Computed values

Ga1 In3 S1 Se2 Te1 in P2/m was studied in PBEsol+D3(BJ) (remark: doubtful: it includes the strain energy of another functional's geometry), where its energy of mixing from Ga4TeSe2S and In4TeSe2S in the P2/m structure equals 23.91 meV/atom.